At the PET-OMat-S+D3(BJ) (machine-learned potential) level, a 2D sheet of TiSn3S7Se (Cm) (layer number N = 1) shows a formation energy per atom of -0.60 eV/atom.
At the SevenNet-0 (machine-learned potential) level, Al6P3As2Sb (C2) shows a formation energy per atom of -0.50 eV/atom.
According to PET-OMat-S (machine-learned potential), In3AlGa2N6 (indium aluminum gallium nitride) (P31m) has a formation energy per atom of -0.31 eV/atom.
According to PBE+D3(BJ), ordered Ga0.5Al0.5Sb (R3m) (remark: doubtful: it includes the strain energy of another functional's geometry) has a formation energy per atom of -0.09 eV/atom.
At the rev-vdW-DF2 level, β-magnesium dichloride shows a formation energy per atom of -2.07 eV/atom. In experiments on MgCl2 (chlormagnesite, R-3m), the formation enthalpy is -641.3 kJ/mol (298.15 K).
According to r2SCAN, Ni2Si (Fm-3m) (remark: doubtful: it includes the strain energy of another functional's geometry) has a formation energy per atom of -0.37 eV/atom. Experiment gives Ni2Si (anti-PbCl2 type, low-temperature form, Pnma) a formation enthalpy of -132 kJ/mol (298 K).
At the LDA level, ordered Sn0.25Si0.75 (P3m1) (remark: doubtful: it includes the strain energy of another functional's geometry) shows a formation energy per atom of 0.14 eV/atom.
According to PET-OMat-S (machine-learned potential), CuSn4 (Ccce) has a formation energy per atom of 0.01 eV/atom.
At the PBE+D3(BJ) level, HfZr2SSe5 (Cm) shows a formation energy per atom of -1.40 eV/atom.
According to PW91, YInScAlN4 (P2/m) (remark: doubtful: it includes the strain energy of another functional's geometry) has a formation energy per atom of -1.05 eV/atom.
According to RPBE, Zn4SSeTe2 (Pm) (remark: doubtful: it includes the strain energy of another functional's geometry) has a formation energy per atom of -0.54 eV/atom.
According to PBEsol, Ti3Co3Si2Ge (P-6) has a formation energy per atom of -0.81 eV/atom.
According to SevenNet-0 (machine-learned potential), GaB3P4 (P-43m) has a formation energy per atom of -0.28 eV/atom.
According to LDA, Pb3Sn2Se3S2 (Cm) (remark: doubtful: it includes the strain energy of another functional's geometry) has a formation energy per atom of -0.49 eV/atom.
According to MACE-MPA-0 (machine-learned potential), alpha-stannous oxide (remark: doubtful: it includes the strain energy of another functional's geometry) has a formation energy per atom of -1.41 eV/atom. Experiment gives SnO (P4/nmm) a formation enthalpy of -286 kJ/mol, or -1.48 eV/atom (tetragonal).
According to SevenNet-0 (machine-learned potential), ordered Si0.5Ge0.5O2 (P21) has a formation energy per atom of -2.23 eV/atom.